(0001)-oriented ZrAuZn₄ surface (P6/mmm)
functional: r²SCAN
remark: on (0001), N next to Au and Zn, H to Au
r2SCAN final-state (FS) energy of NH₃ split into neighbouring adsorbates: 0.53 eV

(112)-oriented La₄PdO₈ surface (Cmmm)
functional: r²SCAN+U+rVV10
surface formation energy: 1.03 J/m²

(111)-oriented Cu₄AgZn₅ surface (P4/mmm)
functional: r²SCAN
surface formation energy: 1.33 J/m²

BaAl₂Si₂O₈ (P3̄)
functional: r²SCAN+rVV10
density: 3.31 g/cm3
energy above the convex hull of competing phases: 7 meV atom⁻¹
cohesive energy per atom: 6.54 eV/atom
measured: BaAl2Si2O8 (hexacelsian): density = 3.26 g/cm³ (298 K)

Hf₂AgN (Cmcm)
functional: HSE
density: 12.61 g/cm3
energy above the convex hull of competing phases: 30 meV atom⁻¹

Mg2TeBr2 (R-3m)
functional: HSE06+D3
cell volume per atom: 25.4 Å³/atom

Ta₁₁Cr₄ (P4₂/mnm)
functional: r²SCAN
largest local moment: 2.11 Bohr magnetons
magnetization: 0.00 T
unsigned degree of spin polarisation at E_F: 0.00 %
E(lowest non-FM order) − E(FM): -65 meV per magnetic atom

Sr₇Ti₁₂SnO₃₂ (Cm)
functional: HSE
cell volume per atom: 13.3 Å³/atom